{"formula": "TiCoP", "sg": "Pnma, no. 62", "case": "(001) surface, 13.5 Å slab", "xc": "LDA", "average DOS within approximately ±0.2 eV of the Fermi level [states/eV per atom]": 0.699}
{"formula": "AuTlS2", "sg": "P4/mbm, no. 127", "case": "(100) surface, 3.7 Å slab", "xc": "HSE06", "electron affinity [eV]": 4.40}
{"formula": "Mg3Ga", "sg": "R-3m, no. 166", "xc": "HSE06", "remark": "doubtful: it includes the strain energy of another functional's geometry", "formation enthalpy [eV/atom]": -0.08}
{"formula": "SnS", "sg": "Amm2, no. 38", "case": "aluminum at the tin position (4-fold site), dopant: Al, 8.33%", "xc": "HSE06", "average DOS within approximately ±0.4 eV of the Fermi level [states/eV per atom]": 0.152}
{"formula": "CaMnF6", "sg": "C2/m", "case": "(010) surface, 8.6 Å film", "xc": "r2SCAN+rVV10", "magnetic moment per atom [μB per atom]": 0.38}
{"formula": "A15 Nb3Sn", "sg": "Pm-3n, no. 223", "xc": "rMS-RPBEl", "average DOS within approximately ±0.4 eV of the Fermi level [states/eV per atom]": 1.131}
{"formula": "CrAl5", "sg": "C2/c, no. 15", "case": "gallium at the aluminum position (next to 9 Al and 3 Cr), 1 in every 30 substituted", "xc": "PBEsol", "substitution energy [eV]": 0.19}
{"formula": "Ba2TiTaO6", "sg": "Fm-3m, no. 225", "case": "neutral vacant barium site, 40-atom simulation cell, with respect to the elemental phases", "xc": "HSE06", "remark": "doubtful: it includes the strain energy of another functional's geometry", "E_form [eV]": 2.70}